{"compound": "InGaZnO4 quenched into the amorphous state at 270 K ps⁻¹", "system": "In atom (with a share of the trapped electrons; neighbours O at 2.17, 2.25 and 2.48 Å; nearest metal Zn at 2.65 Å; 3.49 Å from the defect) at interstitial H (charge -1; as a hydroxyl; nearest metals Ga at 2.5 Å, Zn at 2.6 Å, Zn at 2.7 Å, In at 2.7 Å and Zn at 2.8 Å)", "method": "LAK on r2SCAN geometries", "remark": "such values missed their lab check, which had only other elements; a learned potential made the glass; it may ionize in a larger cell; metals trap two of the electrons, and in HSE06 such forms are almost never as stable as charge +1; includes a lasting rearrangement of the glass; the sign means little, as η is near 1", "quadrupole coupling C_Q of ¹¹⁵In [MHz]": 356, "field-gradient asymmetry η": 0.98}